{"compound": "Mn₂FeRh₄Sb", "space_group": "I4₁/amd", "method": "r2SCAN", "density [g/cm3]": 9.90, "energy above the lowest-energy combination of other phases [meV atom⁻¹]": 23, "E_coh [eV/atom]": 4.86, "total DOS at the Fermi energy [per eV per atom]": 0.28}
{"compound": "CaPdAl₆", "space_group": "P4/mmm", "method": "r2SCAN", "density [g/cm3]": 3.32, "energy above the lowest-energy combination of other phases [meV atom⁻¹]": 18, "E_coh [eV/atom]": 3.88, "total DOS at the Fermi energy [per eV per atom]": 0.28}
{"compound": "InSnTaS₆", "space_group": "P312", "method": "r2SCAN", "density [g/cm3]": 4.68, "E_coh [eV/atom]": 4.19}
{"compound": "MgSi₈As₁₀", "space_group": "C2/m", "method": "r2SCAN+rVV10", "density [g/cm3]": 4.05, "energy above the lowest-energy combination of other phases [meV atom⁻¹]": 118, "E_coh [eV/atom]": 3.79}
{"compound": "CuTa₁₂Mo₁₁O₄₈", "space_group": "Fmm2", "method": "r2SCAN+U", "density [g/cm3]": 7.85, "energy above the lowest-energy combination of other phases [meV atom⁻¹]": 41}
{"compound": "TlIn₇P₈", "space_group": "P3m1", "method": "r2SCAN+rVV10", "density [g/cm3]": 5.07, "energy above the lowest-energy combination of other phases [meV atom⁻¹]": 34, "E_coh [eV/atom]": 3.36}
{"compound": "La₈CoNi₃", "space_group": "Pm", "method": "r2SCAN+rVV10", "density [g/cm3]": 7.11, "energy above the lowest-energy combination of other phases [meV atom⁻¹]": 10, "E_coh [eV/atom]": 4.62, "total DOS at the Fermi energy [per eV per atom]": 0.91}
{"compound": "PdTe₃", "space_group": "P2/m", "method": "r2SCAN+rVV10", "density [g/cm3]": 7.69, "E_coh [eV/atom]": 3.22, "total DOS at the Fermi energy [per eV per atom]": 0.374}
{"compound": "LiNdS₂", "space_group": "R3̄m", "method": "r2SCAN+rVV10", "density [g/cm3]": 4.09, "energy above the lowest-energy combination of other phases [meV atom⁻¹]": 29}
{"compound": "NaOH·H₂O", "space_group": "P1̄", "experiment": "NaOH(H2O)1 (orthorhombic, Pbca): density 1.72 g/cm³", "method": "r2SCAN+rVV10", "density [g/cm3]": 1.94, "energy above the lowest-energy combination of other phases [meV atom⁻¹]": -15, "E_coh [eV/atom]": 3.61}
{"compound": "TiNi₃", "space_group": "P6₃/mmc", "method": "r2SCAN", "density [g/cm3]": 8.16, "energy above the lowest-energy combination of other phases [meV atom⁻¹]": 15, "E_coh [eV/atom]": 5.11, "total DOS at the Fermi energy [per eV per atom]": 0.28}
{"compound": "Mg₄MnNbN₆", "space_group": "C2", "method": "r2SCAN", "density [g/cm3]": 4.58, "energy above the lowest-energy combination of other phases [meV atom⁻¹]": 102, "E_coh [eV/atom]": 4.70, "total DOS at the Fermi energy [per eV per atom]": 0.35}
{"compound": "GdAg₈Hg₁₆B₇Se₃₂", "space_group": "P4̄", "method": "r2SCAN+rVV10", "density [g/cm3]": 7.28, "energy above the lowest-energy combination of other phases [meV atom⁻¹]": 74, "E_coh [eV/atom]": 2.91}
{"compound": "O3-NaCoO₂", "space_group": "R3̄m", "method": "r2SCAN+U", "density [g/cm3]": 5.08, "energy above the lowest-energy combination of other phases [meV atom⁻¹]": -68}
{"compound": "BaVReO₇", "space_group": "P2₁", "method": "r2SCAN", "density [g/cm3]": 4.93, "energy above the lowest-energy combination of other phases [meV atom⁻¹]": 19, "E_coh [eV/atom]": 5.89}
{"compound": "KSbO3", "space_group": "R-3", "method": "r2SCAN+rVV10", "density [g/cm3]": 4.57, "energy above the lowest-energy combination of other phases [meV atom⁻¹]": 12, "E_coh [eV/atom]": 4.29}
{"compound": "W₃Ni₂CP", "space_group": "Fd3̄m", "method": "r2SCAN", "density [g/cm3]": 14.31, "energy above the lowest-energy combination of other phases [meV atom⁻¹]": 59, "E_coh [eV/atom]": 6.53, "total DOS at the Fermi energy [per eV per atom]": 0.48}
{"compound": "Na₃RhAu₂Sn₃", "space_group": "P6̄2m", "method": "r2SCAN", "density [g/cm3]": 8.00, "energy above the lowest-energy combination of other phases [meV atom⁻¹]": 19, "E_coh [eV/atom]": 3.18, "total DOS at the Fermi energy [per eV per atom]": 0.37}
{"compound": "Zn₈Sc₆Ti₆N₉", "space_group": "P3̄", "method": "r2SCAN", "density [g/cm3]": 5.52, "energy above the lowest-energy combination of other phases [meV atom⁻¹]": 81, "E_coh [eV/atom]": 5.03, "total DOS at the Fermi energy [per eV per atom]": 0.36}
{"compound": "Tl2HfO3", "space_group": "Pnma", "method": "r2SCAN", "density [g/cm3]": 9.90, "energy above the lowest-energy combination of other phases [meV atom⁻¹]": 8, "E_coh [eV/atom]": 5.40}
{"compound": "BeSiAs₂", "space_group": "Pmc2₁", "method": "r2SCAN", "density [g/cm3]": 4.10, "energy above the lowest-energy combination of other phases [meV atom⁻¹]": 16, "E_coh [eV/atom]": 3.83}
{"compound": "ScZr₂C₃", "space_group": "C2/m", "method": "PBEsol", "density [g/cm3]": 5.78, "energy above the lowest-energy combination of other phases [meV atom⁻¹]": 82, "total DOS at the Fermi energy [per eV per atom]": 0.34}
{"compound": "K₂BaGe₄B₁₄N₁₄", "space_group": "P1", "method": "r2SCAN", "density [g/cm3]": 2.68, "energy above the lowest-energy combination of other phases [meV atom⁻¹]": 32, "E_coh [eV/atom]": 6.10}
{"compound": "CeSmN₂", "space_group": "I4₁/amd", "method": "r2SCAN", "density [g/cm3]": 8.16, "energy above the lowest-energy combination of other phases [meV atom⁻¹]": 0, "total DOS at the Fermi energy [per eV per atom]": 0.56}
{"compound": "Cu₂CdSn₃S₈", "space_group": "R3̄m", "system": "spin-unpolarized", "method": "r2SCAN", "density [g/cm3]": 4.61, "E_coh [eV/atom]": 3.52}
{"compound": "Pt3Sb", "space_group": "I4/mmm", "method": "r2SCAN", "density [g/cm3]": 17.45, "energy above the lowest-energy combination of other phases [meV atom⁻¹]": 78, "E_coh [eV/atom]": 5.06, "total DOS at the Fermi energy [per eV per atom]": 0.13}
{"compound": "AgSb₂Te₃Cl", "space_group": "P2₁/m", "method": "r2SCAN+rVV10", "density [g/cm3]": 6.31, "energy above the lowest-energy combination of other phases [meV atom⁻¹]": 27, "E_coh [eV/atom]": 2.79}
{"compound": "LaPd₆ThSe₄S₄", "space_group": "P2/m", "method": "r2SCAN", "density [g/cm3]": 7.34, "energy above the lowest-energy combination of other phases [meV atom⁻¹]": 13, "E_coh [eV/atom]": 4.58, "total DOS at the Fermi energy [per eV per atom]": 0.24}
{"compound": "Ba₄Ag₃Si₂₀ clathrate", "method": "MS2", "density [g/cm3]": 4.18, "total DOS at the Fermi energy [per eV per atom]": 0.38}
{"compound": "Sr₃Ca₄O₅(O₂)₂", "space_group": "I4/mmm", "method": "r2SCAN", "density [g/cm3]": 4.09, "energy above the lowest-energy combination of other phases [meV atom⁻¹]": 43, "E_coh [eV/atom]": 5.17}
{"compound": "KTa₈C₈", "space_group": "I4/mmm", "method": "revTPSS", "density [g/cm3]": 12.36, "total DOS at the Fermi energy [per eV per atom]": 0.31}
{"compound": "La5Bi3O12", "space_group": "P212121", "method": "r2SCAN+U", "density [g/cm3]": 7.02, "energy above the lowest-energy combination of other phases [meV atom⁻¹]": 47}